Simulation summary

According to DFT (r2SCAN), GaPO4 in R-3 (remark: has imaginary modes; without LO-TO splitting) has a highest optical phonon frequency at Γ of 1240 cm⁻¹.